DFT results

r2SCAN meta-GGA predicts that a K dopant on a Sr site (K_Sr) (16-fold site) in Sr3Ag11 in C2/m, No. 12 (substituted fraction x = 1/6) has a density of states N(E) averaged over approximately EF ± 0.4 eV of 0.313 states/eV per atom.
GGA-PBEsol gives a (110) film of Fe5O8 (around 10 Å in thickness) a cell length a of 4.678 angstrom, a b of 5.731 angstrom, a mean NN distance of 1.855 angstrom and a thickness between the outermost atoms of 8.557 angstrom.
r2SCAN+rVV10 gives a neutral Ti antisite on the Mo site (Ti_Mo) (site 3 of 3) in TiMo3Se8 in Pmm2, No. 25 (supercell size: 48 atoms) a density of states N(E) averaged over approximately EF ± 0.4 eV of 0.435 states/eV per atom.
GGA-PBEsol predicts that a CoAu2Zn5(100) slab in I4/mmm, No. 139 (7.9 Å thick film) has a surface formation energy of 1.3 J m⁻².